First-principles data

Formula & Symmetry & System & Functional & Remark & Result & measured \\
\hline
V4AgS8 & I-4m2 & (001) surface, 4.8 Å film & r2SCAN & doubtful: the reference from which the result counts may be unsound & surface energy γ 0.11 J/m^2 & - \\
Br₂Cl₄GeRb₂ & I4/mmm, #139 & Se-on-Cl substitution, on 1 of 16 sublattice sites & DD-r2SCANH & - & calculated maximum gap around the Fermi energy 3.425 eV; calculated energy of the lowest unoccupied state relative to the highest occupied state 3.425 eV; total spin magnetic moment of the cell 1 μB; maximum local spin moment 0.545 μB & - \\
Al₃Ga₂Zn₃ & R-3m, #166 & - & LDA & doubtful: the cell and its end members may not have kept one structure & mixing energy relative to Zn₃Ga₅ and Zn₃Al₅ in the R-3m structure 5.747 meV/atom & - \\
CrRu₂ & P6₃/mmc, #194 & (10-10) slab, 14.2 Å thin film & PBEsol & - & calculated electronic band gap 0.00 eV & - \\
MgO₅TiZr & C2/m, #12 & - & r2SCAN & - & calculated E_g^dir 3.460 eV & - \\
AlMnTe₄ & P2/m, #10 & nanosheet, layer count 1 & rev-vdW-DF2 & doubtful & near-Fermi-level density of states (DOS, window half-width ≈ 0.2 eV) 0.415 states/eV per atom & - \\
Al₂Ge₂O₇ & P2₁/m, #11 & neutral Al on the Ge site (site 1 of 2), calculated in a cell of 44 atoms & r2SCAN & - & avg. 1NN radial relaxation around the defect (+ outward, − inward) -0.017 Å; maximum change in position of a host atom 0.162 Å & - \\
Au5Ag & P4/mmm & neutral Au vacancy (site 2 of 3), 24-atom cell, Ag-rich & PET-OMat-S (machine-learned potential) & - & ΔE_f 0.24 eV & - \\
RbNa4I5 & C2/m & neutral Na interstitial, 30-atom cell & r2SCAN & - & maximum change in position of a host atom 0.521 Å & - \\
OsTlO3 & R-3 & - & SevenNet-0 (machine-learned potential) & doubtful: it relaxed to a cell whose proportions differ from the given one's by over 8% & mean atomic volume 19.6 Å3/atom & - \\
Sc₂Se₃ & R-3m, #166 & nanosheet, 3-layer & TASK & - & calculated E_g^dir 2.734 eV & bulk Sc2Se3 (Fddd): band gap = 2.13 eV \\
AsIrZr & Imm2, #44 & neutral Zr-site vacancy (16-fold site), 24-atom supercell, elemental reference states & vdW-DF-cx & doubtful: it includes the strain energy of another functional's geometry & ΔE_f 4.40 eV & - \\
D022 VAl3 & I4/mmm & Sc substituting for V, 1 in 9 & AM05 & - & near-Fermi-level density of states (DOS, window half-width ≈ 0.4 eV) 0.343 states/eV per atom & - \\
Cu2MoCl6 & R3 & sheet, 2 layers & r2SCAN+D3(BJ) & - & vacuum work function 6.02 eV & - \\
W2TlInO2Br8 & P-1 & - & BEEF-vdW & doubtful: it includes the strain energy of another functional's geometry & mixing energy relative to WTlOBr₄ and WInOBr₄ in the C2/m structure 0.453 meV/atom & - \\
Co5PtNi2 & Cm & - & r2SCAN & - & a-axis length 16.51 Å; unit cell dimension b 2.569 Å; unit-cell edge length c 4.313 Å; D_calc 11.05 g/cm3; mean nearest-neighbour distance 2.465 Å; angle between the a and c axes of the conventional cell 93.46 degrees & - \\
BeCd₂Te₈Zn₅ & R3m, #160 & neutral Te on the Cd site (site 2 of 2), calculated in a cell of 48 atoms & PBEsol & - & calculated energy of the lowest unoccupied state relative to the highest occupied state 0.050 eV & - \\
C₅Ta₂WZr₂ & Cm, #8 & neutral Zr-site vacancy (site 2 of 2), 30-atom supercell, elemental reference states & PET-MAD-S 1.6 (machine-learned potential) & - & ΔE_f 6.27 eV & - \\
chalcopyrite CdGeP₂ & - & As-on-Ge substitution, on 1 of 8 sublattice sites & optPBE-vdW & - & substitution energy E_sub 1.27 eV & - \\
SeTi₂ & C2/m, #12 & (100) slab, 13.7 Å thin film & mBEEF & - & near-Fermi-level density of states (DOS, window half-width ≈ 0.2 eV) 0.938 states/eV per atom & - \\
HgZn3Te4 & Pmn21 & Ga substituting for Hg, 1 in 4 & HSE06 & - & calculated maximum gap around the Fermi energy 1.230 eV; calculated energy of the lowest unoccupied state relative to the highest occupied state 0.000 eV & - \\
L21 AlNbRu₂ & - & Ag-on-Al substitution, on 1 of 8 sublattice sites & SCAN & doubtful: it includes the strain energy of another functional's geometry & substitution energy E_sub 3.88 eV & - \\
As2Te3 & - & sheet & LDA & - & ionization potential (IP) 5.11 eV & - \\
SrMg2PtSi & I4mm & - & r2SCAN & - & mean atomic volume 22.2 Å3/atom & - \\